According to MS-B86bl, the (0001) surface of Ru2Co in P-3m1 (12.6 Å film) has a density of states within about 0.2 eV of the Fermi level of 1.470 states/eV per atom, a spin polarisation near the Fermi level of 2.67 % and a largest spin moment on one atom of 1.670 μB.
According to HSE06 hybrid DFT, the (110) surface of Mn4FePtNi4 in P4/m (9.4 Å film) has a density of states within about 0.2 eV of the Fermi level of 0.191 states/eV per atom, a spin polarisation near the Fermi level of 8.12 % and a largest spin moment on one atom of 4.302 μB.
According to MS-PBEl, the (100) surface of Ta2Si in Pnma (6.7 Å film) has a density of states within about 0.2 eV of the Fermi level of 0.728 states/eV per atom.
At the DFT-LDA level, trigonal AgPt8 in P-31m, No. 162 shows a density of states within about 0.2 eV of the Fermi level of 1.506 states/eV per atom.